DFT results

Fe3TbGe9 (space group #155) by DFT-PBE => cell parameter a 7.421 Å, unit-cell parameter c 27.31 Å